DFT results

Q: What does HSE06 on r2SCAN geometries give for an O atom (bonded to 4 Ga; to 3 Ga without the defect; 2.31 Å from the defect) at interstitial H (charge -1; as H on metal; nearest metals Ga at 1.5 Å, Ga at 1.9 Å, Ga at 2.8 Å, In at 3.0 Å and Ga at 3.1 Å) in amorphous oxide of In and Ga in the atomic ratio 1:2 (remark: such values missed their lab check; a learned potential made the glass; usually not the lowest form at this charge)?
A: The nuclear quadrupole coupling constant C_Q of ¹⁷O is 4.31 MHz.

Task: estimate the HSE06 on r2SCAN geometries result for an O atom (bonded to 2 Ga and 2 Zn at 1.87 to 2.05 Å) in amorphous indium gallium zinc oxide with an atomic ratio of In:Ga:Zn = 1:3:6 (pristine, quenched model 7) (remark: such values missed their lab check; a learned potential made the glass; the sign means little, as η is near 1).
Answer: nuclear quadrupole coupling constant C_Q of ¹⁷O -3.53 MHz

Task: estimate the r2SCAN result for an O atom (bonded to 2 In and 2 Ga; 3.60 Å from the defect) at interstitial H (charge -1; as H on metal; nearest metals In at 1.8 Å, Ga at 2.4 Å, Ga at 2.9 Å, In at 2.9 Å and Zn at 3.0 Å) in amorphous In-Ga-Zn oxide (In:Ga:Zn = 3:2:1) (remark: such values missed their lab check; a learned potential made the glass; usually not the lowest form at this charge).
Answer: nuclear quadrupole coupling constant C_Q of ¹⁷O -2.26 MHz and asymmetry ηQ of the quadrupole coupling tensor 0.29

Task: estimate the r2SCAN result for an O atom (bonded to 2 Ga and 1 Zn; 3.66 Å from the defect) at interstitial H (charge -1; as a hydroxyl; nearest metals Ga at 2.4 Å, Ga at 2.6 Å, Ga at 2.7 Å, Zn at 3.0 Å and Ga at 3.2 Å) in amorphous oxide of Ga and Zn in the atomic ratio 5:1 (remark: such values missed their lab check; a learned potential made the glass; metals trap two of the electrons; the sign means little, as η is near 1).
Answer: nuclear quadrupole coupling constant C_Q of ¹⁷O -2.69 MHz and asymmetry ηQ of the quadrupole coupling tensor 0.93

Task: estimate the LAK on r2SCAN geometries result for an O atom (bonded to 3 In; to 4 In without the defect; 2.61 Å from the defect) at an O vacancy (charge +2; the missing O was bonded to 4 In; nearest metals In at 2.2 Å, In at 2.2 Å, In at 2.4 Å, In at 2.4 Å and In at 3.0 Å) in amorphous In-Zn oxide (In:Zn = 5:1) (remark: such values missed their lab check; a learned potential made the glass).
Answer: nuclear quadrupole coupling constant C_Q of ¹⁷O 2.60 MHz

Q: What does HSE06 on r2SCAN geometries give for an O atom (bonded to 3 Ga; 3.71 Å from the defect) at interstitial H (charge +1; as a hydroxyl; nearest metals Ga at 2.3 Å, Ga at 2.6 Å, Ga at 2.8 Å, Ga at 2.8 Å and Ga at 2.8 Å) in amorphous oxide of In and Ga in the atomic ratio 1:5 (remark: such values missed their lab check; a learned potential made the glass)?
A: The nuclear quadrupole coupling constant C_Q of ¹⁷O is 5.03 MHz.

Q: What does HSE06 on r2SCAN geometries give for an O atom (bonded to 1 Ga and 3 Zn; 2.84 Å from the defect) at an O vacancy (charge 0; the missing O was bonded to 1 Ga and 2 Zn; nearest metals Ga at 1.5 Å, Zn at 1.5 Å, Zn at 1.8 Å, Ga at 3.1 Å and Zn at 3.2 Å) in amorphous oxide of Ga and Zn in the atomic ratio 1:5 (remark: such values missed their lab check; a learned potential made the glass)?
A: The nuclear quadrupole coupling constant C_Q of ¹⁷O is -3.43 MHz.

Task: estimate the LAK on r2SCAN geometries result for an O atom (bonded to 3 Ga; 2.62 Å from the defect) at an O vacancy holding two H (charge 0; as two H on metals; the missing O was bonded to 3 Ga; nearest metals Ga at 1.8 Å, Ga at 1.9 Å, Ga at 2.0 Å, Ga at 2.8 Å and Ga at 3.2 Å) in Ga2O3 in the amorphous state (remark: such values missed their lab check; a learned potential made the glass).
Answer: nuclear quadrupole coupling constant C_Q of ¹⁷O 4.97 MHz

Task: estimate the r2SCAN result for an O atom (bonded to 1 In, 1 Ga and 1 Zn; to 1 In, 1 Ga and 2 Zn without the defect; 2.75 Å from the defect) at an O vacancy with one H 3.1 Å away (charge -1; as H on metal; the missing O was bonded to 1 In, 2 Ga and 1 Zn; the metals nearest to the vacant site are Zn at 1.6 Å, In at 2.0 Å, Ga at 2.3 Å, In at 3.2 Å and Ga at 3.4 Å) in amorphous InGaZnO4 of low density (5.24 g/cm³) (remark: such values missed their lab check; a learned potential made the glass; it may ionize in a larger cell; metals trap two of the electrons, and in HSE06 such forms are almost never as stable as charge +1).
Answer: nuclear quadrupole coupling constant C_Q of ¹⁷O 5.22 MHz and asymmetry ηQ of the quadrupole coupling tensor 0.18

Task: estimate the LAK on r2SCAN geometries result for an O atom (bonded to 3 In and 1 Ga; 2.61 Å from the defect) at an O vacancy holding one H (charge -1; as H on metal; the missing O was bonded to 1 In and 2 Ga; nearest metals Ga at 1.7 Å, Ga at 1.9 Å, In at 1.9 Å, In at 3.2 Å and In at 3.3 Å) in amorphous In-Ga oxide (In:Ga = 2:1) (remark: such values missed their lab check; a learned potential made the glass; it may ionize in a larger cell; metals trap two of the electrons, and in HSE06 such forms are almost never as stable as charge +1).
Answer: nuclear quadrupole coupling constant C_Q of ¹⁷O -3.05 MHz

Q: What does LAK on r2SCAN geometries give for an O atom (bonded to 3 Ga; 3.24 Å from the defect) at an O vacancy with one H 3.2 Å away (charge -1; as H on metal; the missing O was bonded to 3 In and 1 Ga; the metals nearest to the vacant site are Ga at 1.7 Å, In at 1.8 Å, In at 2.5 Å, Ga at 3.6 Å and Ga at 3.7 Å) in amorphous In-Ga oxide (In:Ga = 1:1) (remark: such values missed their lab check; a learned potential made the glass; metals trap two of the electrons, and in HSE06 such forms are almost never as stable as charge +1)?
A: The nuclear quadrupole coupling constant C_Q of ¹⁷O is 4.70 MHz.

Task: estimate the r2SCAN result for an O atom (bonded to 3 In and 1 Zn at 1.91 to 2.46 Å) in amorphous oxide of In and Zn in the atomic ratio 2:1 (pristine, quenched model 6) (remark: such values missed their lab check; a learned potential made the glass).
Answer: nuclear quadrupole coupling constant C_Q of ¹⁷O 3.39 MHz and asymmetry ηQ of the quadrupole coupling tensor 0.41